According to CCSD(T)//ωB97X-D3(BJ), the reaction WFCl5(g) + e⁻ → WCl5⁺(g) + F(g) + 2e⁻ (remark: not checked against measurements; some of this molecule's thresholds have a large triples correction) has a thermochemical reaction threshold ΔE(0 K) of 12.35 eV.